Simulation summary

HfZrO4 (Pc), F substitutional on O next to a vacancy on the Zr sublattice, polar orthorhombic phase, Hf and Zr in alternate (001) planes, charge -1, on the O site with 2 Hf at 2.04 to 2.13 Å and 1 Zr at 2.17 Å, atom: F with 2 Hf at 2.06 to 2.13 Å and 3 O at 2.61 to 2.66 Å, part of the defect | HSE06 ΔSCF on r2SCAN geometries (remark: such values missed their lab check, which had only other elements) | F 1s binding energy minus that of fluorine substituting for oxygen in charge state +1: -1.08 eV
alpha-Al2O3, C substitutional on Al next to a F substitutional on O, charge 0, atom: F with 3 Al at 1.84 to 2.09 Å, part of the defect | PBEsol ΔSCF on r2SCAN geometries (remark: such values missed their lab check, which had only other elements) | F 1s binding energy minus that of fluorine substituting for oxygen in charge state +1: -0.70 eV
SiO2 (amorphous, Si-CH3 coverage 4.1 nm⁻²), F atom (in a molecule with no bond to the surface; bonded to C; one of 6 alike) of intact adsorbed hexafluoroacetylacetone (enol), surface coverage 0.69 nm⁻² | r2SCAN ΔSCF on r2SCAN+rVV10 geometries (remark: not checked against measurements; one small patch, and a learned potential made the glass; at best metastable, as a reacted form is lower) | chemical shift ΔE_b of the F 1s photoelectron line against C-bonded F (1.34 Å from its heavy-atom neighbour) in hexafluoroacetylacetone vapour: -1.07 eV | initial-state part of the F 1s shift (relative to F bonded to C in gaseous Hhfac, 1.34 Å from its heavy neighbour): -0.36 eV | final-state (screening) part of the F 1s shift (relative to F bonded to C in gaseous Hhfac, 1.34 Å from its heavy neighbour): -0.71 eV
bare monoclinic ZrO2(-111), F atom (in C4F4; bonded to C; F-C 1.35 Å; one of 2 alike) of reacted hexafluorobutadiene (split into C4F4 (on O and Zr) and 2 × F (on Zr)), coverage 0.75 per nm² | r2SCAN ΔSCF on r2SCAN+rVV10 geometries (remark: not checked against measurements; other products may be lower) | ΔE_b(F 1s) relative to the C-bound F site in an isolated C4F6 molecule (1.35 Å from its non-H neighbor): -1.63 eV | initial-state part of the F 1s shift (relative to F bonded to C in gaseous C4F6, 1.35 Å from its heavy neighbour): -0.16 eV | final-state (screening) part of the F 1s shift (relative to F bonded to C in gaseous C4F6, 1.35 Å from its heavy neighbour): -1.47 eV
4H-SiC, N substitutional on C next to interstitial F, 4H polytype, charge 0, on the C site with 4 Si at 1.89 Å, atom: F with 3 Si at 1.80 to 1.98 Å, 1 N at 2.21 Å and 4 C at 2.26 to 2.29 Å, part of the defect | r2SCAN ΔSCF (remark: such values missed their lab check, which had only other elements) | F 1s binding energy minus that of fluorine substituting for carbon in charge state +1: -1.72 eV | initial-state component of the F 1s XPS chemical shift, referenced to fluorine substituting for carbon in the +1 charge state: -1.93 eV | core-hole screening contribution to the F 1s binding-energy shift with respect to substitutional F_C with charge +1: 0.21 eV
clean c-TaN(100) with a distorted structure, F atom (bonded to Ta of the surface; one of 2 alike) of reacted CF4 (split into CF2 (on Ta) and 2 × F (on Ta)), surface coverage 0.65 nm⁻² | RPBE ΔSCF on r2SCAN+rVV10 geometries (remark: not checked against measurements; the thin slab distorts; the surface is metastable, as it has a lower form; the slab is probably too thin, so it may be 0.4 eV off; other products may be lower) | ΔE_B(F 1s) relative to C-bonded F in CF4 gas with the surface's pre-adsorption work function added: -7.72 eV
hydroxylated monoclinic HfO2(-111), with 2.3 terminal OH and 2.3 bridging OH per nm², F atom (in C5HF6O2; bonded to C; one of 6 alike) of reacted hexafluoroacetylacetone (enol) (split into C5HF6O2 (on Hf) and H (on O)), coverage 0.76 per nm² | HSE06 ΔSCF on r2SCAN+rVV10 geometries (remark: not checked against measurements; other products may be lower) | chemical shift ΔE_b of the F 1s photoelectron line against C-bonded F (1.35 Å from its heavy-atom neighbour) in hexafluoroacetylacetone vapour: -0.90 eV
pristine RuAl(110), F atom (bonded to Al and Ru of the surface; one of 2 alike) of reacted SF6 (split into F3S (on Ru), 2 × F (on Al and Ru) and F (on Al)), surface coverage 1.00 nm⁻² | RPBE ΔSCF on r2SCAN+rVV10 geometries (remark: not checked against measurements; other products may be lower) | ΔE_B(F 1s) relative to S-bonded F in SF6 gas with the surface's pre-adsorption work function added: -6.10 eV